{"formula": "CsRhNp2S4", "sg": "Cmcm", "xc": "r2SCAN meta-GGA", "magnetic moment per atom [Bohr magnetons per atom]": 0.88}
{"formula": "Ce1 O7 U2", "sg": "C2/m", "xc": "r2SCAN+U", "electron effective mass along b [m_e]": 6.1, "electron effective mass me* along the a direction [m_e]": 9.3}
{"formula": "Al1 Ga6 Mg2", "sg": "Amm2", "xc": "r2SCAN meta-GGA", "formation enthalpy [eV atom⁻¹]": 0.04}
{"formula": "Ag1 Au2 Ba6 N1", "sg": "R3", "xc": "r2SCAN meta-GGA", "elastic tensor component C15 [GPa]": 3.9}
{"formula": "Na4 O5 Se1", "sg": "P-1", "xc": "r2SCAN meta-GGA", "avg. Bader vol. (Na) [Å3]": 8.2, "avg. Bader vol. (Se) [Å3]": 7.9, "avg. Bader vol. (O) [Å3]": 16.0}
{"formula": "Br6 Cs1 Sr1 Y1", "sg": "P-31c", "xc": "r2SCAN+SOC", "spin-splitting energy ΔE (VB) [meV]": 0.00, "valence-band spin-splitting coefficient α [eV Å]": 0.00, "conduction band spin-splitting energy [meV]": 0.00, "conduction-band spin-splitting coefficient α [eV Å]": 0.00}
{"formula": "Ag4 Al2 Zn1", "sg": "R-3m", "xc": "r2SCAN meta-GGA", "volume [Å³ per atom]": 17.1}
{"formula": "Ni1 Rh1 Si2 Zr1", "sg": "I-4m2", "xc": "r2SCAN meta-GGA", "Vzz at the Zr nucleus [×10²¹ V/m²]": 0.43, "EFG asymmetry (Zr)": 0.18, "absolute value of the nuclear quadrupole coupling constant of zirconium [MHz]": 1.82, "max. NQR freq. (Zr) [MHz]": 0.543, "Vzz at the Ni nucleus [×10²¹ V/m²]": 1.17, "EFG asymmetry (Ni)": 0.18}
{"formula": "Hf2TiRh", "sg": "P4/mmm", "xc": "r2SCAN meta-GGA", "formation enthalpy [eV atom⁻¹]": -0.48}
{"formula": "CsBiMo2O8", "sg": "P-3", "xc": "r2SCAN meta-GGA", "average QTAIM charge of Cs [e]": 0.92, "average QTAIM charge of Bi [e]": 2.18, "average QTAIM charge of Mo [e]": 2.71, "average QTAIM charge of O [e]": -1.06}
{"formula": "Ga1 In2 Mg6", "sg": "P-62m", "xc": "r2SCAN meta-GGA", "ε1 at 633 nm": -28, "Im(ε) at 633 nm": 46}
{"formula": "La5Ag4", "sg": "C2/m", "xc": "r2SCAN meta-GGA", "bulk modulus [GPa]": 44}